DFT results

compound & symmetry & method & result & observed \\
\hline
UOCl2 & Pbam & hybrid DFT (HSE06) & calculated Eg^dir 2.74 eV & - \\
C13H15BrF4N2 & Cc & r²SCAN+rVV10 & electron occupation of the 2p subshell per carbon atom 2.7; occupied C 2p band center relative to the valence band maximum -5.81 eV; electron occupation of the 1s subshell per hydrogen atom 0.7; occupied H 1s band center relative to the valence band maximum -5.75 eV; electron occupation of the 2p subshell per nitrogen atom 3.2; occupied N 2p band center relative to the valence band maximum -5.64 eV & - \\
MgTiNi2Sn2 & R3m & DFT (r2SCAN) & unscreened intraband plasma energy 3.49 eV; lowest unscreened intraband plasma energy over electric-field directions 2.73 eV; lowest volume plasmon energy Ep 14.85 eV; percentage of solar radiation absorbed by an opaque slab 49 %; daylight transmittance of a 10 nm film 22 %; width of the hyperbolic region 0.00 eV & - \\
La6Sb3P2Se & C2/m & r²SCAN+rVV10 & G-modulus 39.0 GPa; E 97.9 GPa; ν 0.26; ρ_calc 5.95 g/cm3; bulk modulus −V(∂P/∂V) 66.7 GPa; universal elastic anisotropy index 1.2 & - \\
TaMnFeIr & F-43m & DFT (r2SCAN) & optical dielectric constant (real part, 633 nm) 7.9; ε″(633 nm) 29 & - \\
CaAg2ZrF8 & I-4 & DFT (r2SCAN) & ab-plane hole mass 6.5 m0; mh* along c 20 m0 & - \\
Al2O3 & P1 & DFT (r2SCAN) & calculated band gap 5.0 eV & Al2O3 (phase not stated): band gap 9.1 eV (single crystal, from linear temperature dependence to 0 K, VUV reflectance) \\
Bi2(SO4)3 & C2/c & r²SCAN shifted to the HSE06 gap+SOC & n(589 nm) at 52° from c 1.73; nb(589 nm) 1.75; n(589 nm) at 16° from the a axis 1.75 & - \\